Task: estimate the rev-vdW-DF2 result for a two-dimensional crystal of rhombohedral HfZr2S3Se3 (R3, rhombohedral) (3 layers) (remark: doubtful).
Answer: ionization potential 6.0 eV

Q: What does r2SCAN meta-GGA give for monoclinic SrCaYO3 (C2/m, monoclinic)?
A: The density of states N(E) averaged over approximately EF ± 0.4 eV is 0.199 states/eV per atom and the enthalpy of mixing ΔH_mix from the P-3m1 end members Ca2YO3 and Sr2YO3 is 24.91 meV per atom.

Task: estimate the DFT (PBEsol) result for In_Sn in cubic Ti2NbSn (Fm-3m, cubic) (1 in 8).
Answer: density of states N(E) averaged over approximately EF ± 0.4 eV 0.788 states/eV per atom

Task: estimate the HSE06 hybrid DFT result for Co_Ga in orthorhombic Mg2GaSbN4 (Pmn2_1, orthorhombic) (1 in 4).
Answer: calculated maximum gap around the Fermi energy 2.572 eV, calculated gap between the highest occupied and lowest unoccupied levels 2.572 eV, cell spin magnetic moment 4 μ_B and maximum spin magnetic moment on a single atom 2.927 μ_B

Task: estimate the r2SCAN meta-GGA result for V_Co^{×} (site 2 of 3) in orthorhombic Ru3Co3Ge2Si4 (Amm2, orthorhombic) (36-atom cell).
Answer: density of states N(E) averaged over approximately EF ± 0.4 eV 0.314 states/eV per atom, near-EF spin polarization 31.15 %, cell spin magnetic moment 5.658 μ_B and maximum spin magnetic moment on a single atom 1.119 μ_B

Task: estimate the WC result for V_F^{×} in monoclinic HfAsO4F (C2/m, monoclinic) (28-atom cell).
Answer: cell spin magnetic moment 1 μ_B and maximum spin magnetic moment on a single atom 0.320 μ_B

Q: What does HSE06 hybrid DFT give for a (101) slab of Nb8Ru (about 9 Å thick ({310} on the underlying cubic axes), with Hf for the outermost Nb)?
A: The work function φ is 3.3 eV.

Task: estimate the DFT-LDA result for tetragonal MgY2Pd3Al4 (P-4m2, tetragonal).
Answer: density of states N(E) averaged over approximately EF ± 0.4 eV 0.601 states/eV per atom

Task: estimate the r2SCAN meta-GGA result for NbV5C4 (P4/m).
Answer: theoretical density 6.706 g cm⁻³, mean distance to the closest neighbouring atom 2.175 angstrom, unit cell dimension a 5.772 angstrom, c-axis lattice parameter 2.941 angstrom, average nearest-neighbor distance around Nb (CN = 4) 2.255 angstrom and average nearest-neighbor distance around V (CN = 4) 2.193 angstrom

Q: What does HSE06 hybrid DFT give for tetragonal LaIrPdGa2 (P4/nmm, tetragonal) (remark: doubtful: it includes the strain energy of another functional's geometry)?
A: The formation enthalpy is -0.9 eV atom⁻¹.

Q: What does N12 give for O_S (site 1 of 2) in trigonal Zr4S2Se5Te (P3m1, trigonal) (1 in 6) (remark: doubtful)?
A: The density of states N(E) averaged over approximately EF ± 0.4 eV is 0.203 states/eV per atom.

Task: estimate the r2SCAN meta-GGA result for the (10-10) surface plane of trigonal RhPt2Ga2 (P-3m1, trigonal) (10.7 Å film).
Answer: E_surf 2.0 J/m²

Task: estimate the DFT (PBEsol) result for the (100) surface of CaLa2O2 (I4/mmm) (8.2 Å film) (remark: doubtful).
Answer: density of states N(E) averaged over approximately EF ± 0.2 eV 0.835 states/eV per atom

Q: What does r2SCAN meta-GGA give for the (010) surface of Sr3Pd2Sn3 (C2/m) (4.7 Å film)?
A: The work function φ is 3.1 eV.

Q: What does DFT (PBEsol) give for a neutral Cu-on-Si antisite in SrCuGaSi2 (I-4m2) (25-atom cell)?
A: The density of states N(E) averaged over approximately EF ± 0.4 eV is 0.248 states/eV per atom.

Task: estimate the DFT (PBEsol) result for tetragonal Hf2TaAu (P4/mmm, tetragonal).
Answer: mean atomic volume 19 Å3/atom